Relaxed structures from a DFT study of the gas-phase protolysis Ir(acac)(CO)2 + PH3 → Ir(PH2)(CO)2 + Hacac; Hacac: acetylacetone (enol), acac: acetylacetonate

They can include metastable forms and fragments. Learned potentials proposed many of the starting structures.

A free molecule (2 C, 2 H, 1 Ir, 2 O and 1 P atoms, singlet), relaxed in ωB97X-D3(BJ):
8
pbc="F F F"
Ir 0.092 0.035 -0.194
C 1.116 1.501 -0.729
O 1.729 2.432 -0.982
C 0.265 -0.8 -1.861
O 0.331 -1.37 -2.849
P -0.911 -0.473 1.688
H -0.414 -1.173 2.803
H -2.208 -0.15 2.124

The products' complex (7 C, 10 H, 1 Ir, 4 O and 1 P atoms, singlet), relaxed in ωB97X-D3(BJ):
23
pbc="F F F"
Ir 0.687 2.397 0.26
C 0.343 -3.897 -0.727
H 0.84 -4.359 0.14
H -0.674 -4.296 -0.823
H 0.93 -4.159 -1.621
C 0.34 -2.413 -0.556
O 1.546 -1.891 -0.45
C -0.813 -1.656 -0.511
H -1.776 -2.157 -0.599
C -0.783 -0.242 -0.323
C -2.048 0.546 -0.206
H -2.929 -0.041 -0.497
H -2.143 0.87 0.844
H -1.967 1.46 -0.812
O 0.335 0.353 -0.237
C 0.943 2.892 -1.563
O 1.103 3.216 -2.649
C 1.044 4.069 0.895
O 1.262 5.115 1.314
P 0.223 1.678 2.488
H 0.788 2.661 3.339
H 1.441 -0.912 -0.333
H 1.307 0.766 2.625
